First-principles data

crystal  symmetry  system  functional  transition level above valence band (+1/-1) [eV]  transition level below conduction band (+1/-1) [eV]
Ba6Te3SeS2  C2/m  interstitial H  r2SCAN+rVV10 with HSE06 band edges  1.27  1.08